Calculated properties

Compound; Symmetry; Functional; Theoretical band gap [eV]
ordered Hf1.5Ti0.5CSi; P3m1, no. 156; HISS; 0.00